Computed values

BiMoO4 in Cmcm by HSE06 → site magnetic moment (max.) 0.27 Bohr magnetons, μ$_{0M}$ 0.07 T
As$_{2}$Te$_{2}$S in P2$_{1}$/c, temperature: 300 by r²SCAN+rVV10 → lattice thermal conductivity along the most conductive direction at 300 K (BTE, r2SCAN) 3.30 W/(m K), lattice contribution to the thermal conductivity at 300 K (directional average, single isotope per element, r2SCAN + BTE) 2.16 W/(m K), four-phonon contribution to the total scattering rate of heat-carrying phonons at 300 K (BTE, r2SCAN) 9.2 %, phonon MFP at 50% of cumulative κ$_{L}$ at 300 K from the Boltzmann transport equation with r2SCAN 27.9 nm, BTE-calculated LTC along the a axis at 300 K using r2SCAN 2.26 W/(m K), BTE-calculated b-direction phonon thermal conductivity κ$_{ph}$ at 300 K in r2SCAN 0.88 W/(m K)
SrNiSi3 in I4mm by r2SCAN → clean-limit London penetration depth (r2SCAN, with any spin-orbit correction) 49 nm, clean-limit coherence length (r2SCAN, with any SOC correction) 860 nm, product λ⟨ω²⟩ of EPC constant and mean square phonon frequency 347 meV², r2SCAN logarithmically averaged phonon energy ħω_log, with the spin-orbit coupling correction if any 24.2 meV
Sm$_{2}$Te$_{3}$ in Pnma by r2SCAN → mass per unit volume 7.10 g/cm³, formation energy with respect to competing phases -59 meV per atom [measured: density 7.31 g/cm³ (orthorhombic)]